DFT results

crystal; case; method; remark; electric quadrupole coupling constant C_Q of the O-17 nucleus [MHz]; electric field gradient asymmetry parameter
amorphous InGaZnO4 of low density (5.24 g/cm³); O atom (bonded to 1 In, 1 Ga and 2 Zn at 1.83 to 2.17 Å), defect-free, quenched sample 2; DFT-r2SCAN; "such values missed their lab check; a learned potential made the glass; the sign means little, as η is near 1"; 3.17; 0.93